{"compound": "Ta2WN3", "space_group": "R32, rhombohedral", "method": "PET-OMAD-S (machine-learned potential)", "incompressibility [GPa]": 337}
{"compound": "ordered AlP0.5As0.375Sb0.125", "space_group": "P3m1, trigonal", "method": "PET-MAD-S 1.6+D3(BJ) (machine-learned potential)", "incompressibility [GPa]": 74}
{"compound": "RuPdAlGa", "space_group": "Pmmm, orthorhombic", "method": "DFT (PBEsol)", "incompressibility [GPa]": 201}
{"compound": "Cd2SrS3", "space_group": "Immm, orthorhombic", "method": "PET-MAD-S 1.6 (machine-learned potential)", "incompressibility [GPa]": 67}
{"compound": "AgZn3InTe5", "space_group": "P1, triclinic", "method": "MACE-MPA-0 (machine-learned potential)", "incompressibility [GPa]": 42}
{"compound": "Fr2MgTe2", "space_group": "Ibam, orthorhombic", "method": "DFT (PBEsol)", "incompressibility [GPa]": 16}
{"compound": "Sr2Sn3O8", "space_group": "C2/m", "method": "hybrid DFT (HSE06)", "incompressibility [GPa]": 115}
{"compound": "Ti3Mo2Si2C7", "space_group": "R3m, rhombohedral", "method": "DFT (PBEsol)", "incompressibility [GPa]": 201}